First-principles data

Calculations on orthorhombic Th₂CoC in Cmcm with DFT-r2SCAN yield a plasma energy in r2SCAN of 3.75 eV, a resistivity at 300 K of a square wire 8 nm wide in r2SCAN of 41.1 μΩ cm, a phonon-limited resistivity at 77 K by Ziman's formula in r2SCAN of 8.13 μΩ cm, a Drude lifetime of the electrons at 300 K in r2SCAN of 7.4 fs, a rise of the phonon-limited resistivity with temperature at 300 K of 0.363 % per K and a ratio of the highest to the lowest resistivity by direction in r2SCAN of 11.75.
With DFT-r2SCAN, we obtain for cubic Ti₃GeO₈ in P4̄3m a bulk modulus of 255 GPa.
Calculations on cubic Hf₄BN₃ in Pm3̄m with DFT-r2SCAN yield a volume of 12.1 Å³/atom.
Calculations on HoFe2Al in Pmma with Meep, on r2SCAN yield a wire-grid extinction ratio at 365 nm of 28.9 dB and a wire-grid transmittance at 365 nm of 67 %.